Relaxed structures from a DFT study of cleavage through a sheet of interstitial H in the (100) plane of Mo (Im-3m); 5.03 H per nm² or 1 per 2 primitive cells of the plane, neutral cell, cut between atomic planes 1.58 Å apart

They can include metastable forms, forms that only their symmetry keeps from distorting, and reference structures, such as a clean host or a free molecule. Many lattices were held, and may come from another functional. Learned potentials proposed many of the starting structures, and made any amorphous part.

A slab (1 H and 20 Mo atoms), relaxed in r2SCAN with the first 4 atoms held:
21
Lattice="3.1514 -3.1514 0 3.1514 3.1514 0 0 0 26.7" pbc="T T F"
Mo 1.576 -1.576 12.553
Mo 1.576 1.576 12.553
Mo 0 0 14.128
Mo 3.151 0 14.128
Mo 4.558 -1.742 6.367
Mo 1.744 -1.394 6.367
Mo 3.162 0.02 7.795
Mo 6.295 0.001 7.797
Mo 1.58 -1.562 9.408
Mo 4.726 -1.57 9.41
Mo 3.154 -3.144 10.959
Mo 3.152 0.008 10.959
Mo 1.575 1.569 15.731
Mo 4.725 1.565 15.721
Mo 3.15 -0.008 17.268
Mo 3.153 3.146 17.263
Mo 1.562 1.541 18.909
Mo 4.731 1.559 18.888
Mo 6.192 0.006 20.289
Mo 3.271 0.134 20.304
H 1.552 1.026 20.882

A slab (1 H and 20 Mo atoms), relaxed in r2SCAN with the first 4 atoms held:
21
Lattice="3.1514 -3.1514 0 3.1514 3.1514 0 0 0 26.7" pbc="T T F"
Mo 1.576 -1.576 12.553
Mo 1.576 1.576 12.553
Mo 0 0 14.128
Mo 3.151 0 14.128
Mo 1.744 -1.402 6.363
Mo 1.403 1.399 6.362
Mo 3.159 0.008 7.793
Mo 3.14 3.14 7.793
Mo 1.577 -1.574 9.41
Mo 4.722 -1.58 9.411
Mo 3.15 -0.001 10.957
Mo 3.15 3.15 10.957
Mo 1.576 1.575 15.725
Mo 4.725 1.573 15.718
Mo 0.001 0 17.272
Mo 3.152 -0.001 17.276
Mo 1.591 -1.564 18.882
Mo 1.56 1.557 18.868
Mo 2.98 2.979 20.318
Mo 3.366 0.211 20.359
H 1.619 1.606 20.888

A slab (1 H and 20 Mo atoms), relaxed in r2SCAN with the first 4 atoms held:
21
Lattice="3.1514 -3.1514 0 3.1514 3.1514 0 0 0 26.7" pbc="T T F"
Mo 1.576 -1.575 12.553
Mo 4.727 -1.575 12.553
Mo 3.151 -3.151 14.128
Mo 3.151 0.001 14.128
Mo 4.55 -1.746 6.362
Mo 1.753 -1.404 6.362
Mo 3.161 0.012 7.795
Mo 3.141 3.141 7.795
Mo 1.579 -1.572 9.409
Mo 4.724 -1.577 9.409
Mo 3.152 -3.15 10.958
Mo 3.151 0 10.958
Mo 1.581 1.578 15.721
Mo 4.722 1.575 15.721
Mo 3.151 -3.15 17.277
Mo 3.152 0.001 17.277
Mo 1.586 -1.57 18.871
Mo 4.717 -1.579 18.871
Mo 3.216 0.309 20.382
Mo 3.087 2.844 20.382
H 3.151 1.577 21.813

A periodic cell of the crystal with a sheet of the guest (Mo20H), relaxed in r2SCAN with its height free:
{"group": "Amm2", "cell": {"a": 15.87, "b": 6.303, "c": 6.303}, "sites": [["H", "2b", 0.5, 0, 0.38], ["Mo", "2a", 0, 0, 0.4994], ["Mo", "2a", 0, 0, 0.9994], ["Mo", "4c", 0.1986, 0, 0.4996], ["Mo", "4c", 0.1987, 0, 0], ["Mo", "4c", 0.3941, 0, 0.5019], ["Mo", "4c", 0.3981, 0, 0.9977], ["Mo", "4e", 0.5, 0.244, 0.7399], ["Mo", "8f", 0.0994, 0.2499, 0.2494], ["Mo", "8f", 0.2983, 0.2498, 0.2483]]}

A periodic cell of the crystal with a sheet of the guest (Mo20H), relaxed in r2SCAN with its height free:
{"group": "P-42m", "cell": {"a": 4.457, "c": 15.873}, "sites": [["H", "1b", 0.5, 0.5, 0.5], ["Mo", "4n", 0.2425, 0.2425, 0.4457], ["Mo", "4n", 0.2497, 0.2497, 0.6517], ["Mo", "4n", 0.2501, 0.2501, 0.0487], ["Mo", "4n", 0.2503, 0.2503, 0.2473], ["Mo", "4n", 0.2503, 0.2503, 0.8498]]}
